Crystal; Symmetry; Case; Method; Remark; Result
o-HfO2; Pca21; nearest-neighbor Sc_Hf–Ta_Hf pair, q = +1, S = 1/2, approximately C1 symmetry; PBEsol on HSE06 geometries; the electron may be partly the host's own; "net unpaired spin on all hafnium atoms combined -0.03 electrons; net unpaired spin on all oxygen atoms combined 1.04 electrons; net unpaired spin on all scandium atoms combined -0.01 electrons; net unpaired spin on all tantalum atoms combined 0.00 electrons"
HfZrO4; Pc; nearest-neighbor La_Zr–W_Hf pair, spin-3/2 center of approximate C1 symmetry in the -2 charge state, polar o-phase, Hf and Zr ordered on alternate (001) planes; r2SCAN on HSE06 geometries; -; "net unpaired spin on all hafnium atoms combined 0.06 electrons; net unpaired spin on all lanthanum atoms combined 0.01 electrons; net unpaired spin on all oxygen atoms combined 0.69 electrons; net unpaired spin on all tungsten atoms combined 2.08 electrons; net unpaired spin on all zirconium atoms combined 0.16 electrons"